We ran PBEsol ΔSCF on r2SCAN+rVV10 geometries on an N atom (bonded to H and 2 C, and to Ru of the surface) of intact adsorbed HNMe2 on clean RuAl(110) slab (adsorption density 1.00 nm⁻²) (remark: not checked against measurements) and found that its core-level N 1s binding-energy shift (relative to N bonded to H and 2 C in gaseous HNMe2, after adding the adsorbate-free surface's work function) is -0.03 eV.
We ran r2SCAN+rVV10 on the etch step *Ga + *OH + HF(g) → *Ga-F + H2O(g) (HF turning OH into H2O) on GaN(0001) with three OH and one H₂O per four top-layer Ga atoms, one on each (cell area 1.05 nm²) (remark: not checked against measurements; a higher saddle may lie on the way; the polar slab has an unscreened field; the saddle covers only a later part of the step; the surface is metastable, as it has a lower form) and found that its activation barrier (from the start of the path) is 0.28 eV, its transition-state energy (relative to the separated reactants) is -0.70 eV and its overall barrier (largest rise from any state to a later one, desorption included) is 0.68 eV.
We ran transition-state theory on rev-vdW-DF2 on r2SCAN+rVV10 geometries on one N2 molecule in densified amorphous SiO2 (remark: not checked against measurements; the glass is a bond-switching model; uncertain by an order of magnitude or more; a real film may be far more permeable) and found that its log10 of the permeability in mol/(m s Pa) (dilute gas, 25 °C, median over 5 cells) is -52.1, its log10 of the permeability in mol/(m s Pa) (dilute gas, 200 °C, median over 5 cells) is -38.6, its log10 of the permeability in mol/(m s Pa) (dilute gas, 400 °C, median over 5 cells) is -31.7 and its log10 of the permeability in mol/(m s Pa) (dilute gas, 900 °C, median over 5 cells) is -24.7.
We ran r2SCAN (VASP) on Ti on Ga's site at the coherent twin boundary on (111) in GaAs [F-43m] (a rotation twin, charge +1, relative to its site in the bulk on the polar fault's lower-energy side) (remark: not checked against measurements; uncertain by about 0.005 eV from the potential step across the fault) and found that its site energy (1.2 Å from the fault's middle towards the anion face, in hexagonal stacking) is -0.069 eV, its site energy (2.0 Å from the fault's middle towards the cation face, in cubic stacking) is -0.044 eV, its site energy (4.5 Å from the fault's middle towards the anion face, in cubic stacking) is -0.010 eV and its site energy (5.3 Å from the fault's middle towards the cation face, in cubic stacking) is 0.005 eV.
When substitutional Os on the Mo site in freestanding 2H-MoTe₂ monolayer is calculated with dielectric-dependent range-separated hybrid r2SCAN (remark: such values missed their lab check), the transition level above valence band (0/-1) is 1.52 eV, the transition level below conduction band (0/-1) is 0.39 eV and the transition level relative to the vacuum level (0/-1) is -3.88 eV.
We ran DFT-r2SCAN on TaN [P6̄m2] (WC-type phase, compressed in the [0001] direction under uniaxial stress conditions) and found that its volume change (at 0.8% compressive strain) is -0.5 %, its volume change (at 2% compressive strain) is -1.3 %, its volume change (at 4% compressive strain) is -2.6 %, its volume change (at 6% compressive strain) is -3.8 %, its volume change (at 8% compressive strain) is -5.0 % and its volume change (at 10% compressive strain) is -6.2 %.
We ran r2SCAN-D4//ωB97X-D3(BJ) on the unimolecular decomposition of GeOBr(g) to GeO(g) and Br(g) (remark: not checked against measurements) and found that its bond dissociation energy at 0 K is 1.22 eV.
When the gas-phase dissociation AlEt2Cl → AlEt2 + Cl is calculated with ωB97M-V//ωB97X-D3(BJ) (remark: not checked against measurements), the bond dissociation energy at 0 K is 5.37 eV.
When the gas-phase reaction Be(OiPr)2 → Be(OiPr) + OiPr is calculated with CCSD(T)//PBE0-D3(BJ) (remark: not checked against measurements), the bond dissociation enthalpy at 298 K is 523.6 kJ/mol.
We ran HSE06 on r2SCAN geometries on a Ga atom (bonded to 4 O; to 5 O without the defect; 2.37 Å from the defect) at an O vacancy holding two H (charge +2; as one H on metal and a hydroxyl; the missing O was bonded to 2 In, 1 Ga and 1 Zn; nearest metals Zn at 1.9 Å, In at 2.2 Å, Ga at 2.4 Å, In at 2.6 Å and Zn at 3.2 Å) in amorphous In-Ga-Zn oxide (In:Ga:Zn = 2:1:2) (remark: such values missed their lab check; a learned potential made the glass) and found that its quadrupole coupling C_Q of ⁷¹Ga is -25.9 MHz.
When Si solute at the fcc Ir Σ3 (112)[11̄0] STGB (solute coverage 1.38 atoms/nm²) is calculated with RPBE (remark: the same calculation in r2SCAN missed its lab check), the segregation energy from its most stable site in bulk Ir (negative if bound) (most stable site) is -0.48 eV.
When Sb on W's site in amorphous WN (mean over sites) is calculated with DFT-r2SCAN (remark: not checked against measurements; a learned potential made the glass), the substitution energy (against bulk Sb and bulk W) is 2.97 eV.
When the reaction Hacac → acac* + H* (by O-H scission; Hacac = acetylacetone (enol)) on pristine Ru(0001) (supercell area of 1.01 nm²) is calculated with optB88-vdW//r2SCAN+rVV10 (remark: r2SCAN+rVV10 missed its lab check on barriers), the activation barrier (from the adsorbed state) is 0.84 eV and the transition-state energy (relative to the separated reactants) is -0.68 eV.
When the mean line of the regular Mo atoms inside the monolayer MoS2 in a stack of a-HfO₂ on monolayer MoS₂ is calculated with PBEsol ΔSCF on HSE06+D3(BJ) geometries (remark: one small model of the interface), the core-level Mo 3d5/2 binding energy (from the valence band maximum of monolayer MoS2, calibrated to one measured line) is 228.40 eV.
We ran r2SCAN+rVV10 on the reaction OH(surface) + 1/2 F2(g) → F(surface) + 1/2 O2(g) + 1/2 H2(g) on Si(100)-(2×1), with one OH and one H on each dimer, and every OH on the same side of the row, after replacing 2.5 OH per nm² by F (1.18 nm² cell) (remark: this method missed its lab check on metals) and found that its mean reaction energy (from zero up to this coverage) is -0.69 eV.
When the gas-phase dissociative ionization e⁻ + RhMeF2 → RhF2⁺ + CH3 + 2 e⁻ is calculated with CCSD(T)//ωB97X-D3(BJ) (remark: not checked against measurements), the thermochemical threshold energy at 0 K is 12.72 eV.
We ran DFT-PBEsol on Pd on Rh's site at the 1/2⟨110⟩ edge dislocation in Rh [Fm3̄m] (1/2⟨110⟩(111) slip system, dislocation line along ⟨112⟩, one defect every 9.3 Å along the dislocation) and found that its distance from Pd to its nearest atom (in the bulk) is 2.69 Å and its Löwdin charge of Pd (in the bulk) is 0.25 e.
When the fourth intermediate in the aqueous cleavage of the Si-O bond of Si(OSiH3)F2-OSiH3 (a cluster model of SiO2) by water (helped by HF) (3 further explicit waters, etchant at 1 mol/L, associative path; at this point: adduct) is calculated with ωB97M-V/SMD//B3LYP-D4, the Si-O Wiberg bond order (bond to the leaving group) is 0.36, the intrinsic atomic orbital charge on the central Si is 1.98 e and the intrinsic atomic orbital charge on the leaving O is -0.84 e.
When the reaction RuCp2 → C10H9Ru* + H* (by C-H scission, with the H going to the surface's N; RuCp2 = bis(cyclopentadienyl)ruthenium) at a full inhibitor layer of 3-hexyne (bound by hexyne → C6H9* + ½ H2; 2.8 per nm²) on bare TiN(100) (1.78 nm² cell, gas at 10 Pa) is calculated with transition-state theory on rev-vdW-DF2//r2SCAN+rVV10 (remark: not checked against measurements; a spectator ligand has slipped on or left its metal; an unconfirmed saddle; its electronic state is in doubt; with estimated vibrations), the log10 of the rate constant of the reaction from the adsorbed state in s⁻¹ (250 °C) is -17.7.
When one Ne atom in hydrogen-free silicon oxycarbide glass with 9 atomic percent carbon (simulated as Si₄₂C₁₀O₆₄) (diffusion bottleneck of a single cell, in an Si10C1O9 ring, centered 2.34 Å from the closest atom of the guest-free glass, closest contact d(Ne–O) = 2.43 Å) is calculated with PBE0-D3(BJ) on r2SCAN+rVV10 geometries (remark: not checked against measurements; the glass is a bond-switching model), the barrier to permeation (highest point of the easiest path through the glass, relative to the free gas) is 0.25 eV and the barrier to diffusion (highest point of the easiest path through the glass, relative to the lowest site) is 0.34 eV.
When the reaction Ga-O + H2O → Ga-OH + H-O of one molecule with one Ga-O bond in Ga₂O₃ with an amorphous structure (encounter complex before reaction at one 1.89 Å bond selected for a low-lying TS, attacked Ga centre with 5 O ligands, departing O linked to 3 Ga at 103° and 118° to that bond) is calculated with r2SCAN+rVV10 (remark: a learned potential made the glass; other bonds change too), the distance from the attacked Ga to the leaving O is 3.25 Å, the distance from the attacked Ga to the molecule's O is 1.89 Å, the distance from the molecule's O to the transferred H is 1.10 Å and the distance from the leaving O to the transferred H is 1.32 Å.
When an O atom (bonded to 2 In, 1 Ga and 1 Zn at 1.87 to 2.22 Å) in In-Ga-Zn oxide (amorphous, 4:2:3 metal atomic ratio) (non-defective cell, melt-quench realization 3) is calculated with HSE06 on r2SCAN geometries (remark: such values missed their lab check; a learned potential made the glass), the quadrupole coupling C_Q of ¹⁷O is 3.01 MHz.
When H_i defect in amorphous In-Ga-Zn oxide, cation ratio In:Ga:Zn = 5:1:3 (site average, E_F at the conduction-band edge, referenced to ½H₂) is calculated with DD-PBE0 (remark: a learned potential made the glass; not checked against measurements), the formation energy (charge +1) is -0.73 eV and the formation energy (charge -1, counting only the hydride at -1) is 1.08 eV.
We ran DFT-HSE06 on the F–vacancy complex (FO–VN) in sinoite (Si₂N₂O) (charge +1, spin 1/2, about C1 symmetry, nucleus: Si with 1 O at 1.62 Å and 3 N at 1.71 to 1.72 Å, 2.92 Å from the atom with the most spin) (remark: this charge is never the stable one) and found that its net spin on the atom (in its Voronoi cell) is 0.008 electrons, its net s spin on the atom (in its PAW sphere) is 0.002 electrons, its net p spin on the atom (in its PAW sphere) is 0.004 electrons and its net d spin on the atom (in its PAW sphere) is 0.002 electrons.